Calculated properties

DFT-r2SCAN predicts that cesium hydrosulfide (P4/nmm, #129) has a magnetic moment of 0.00 μB/atom.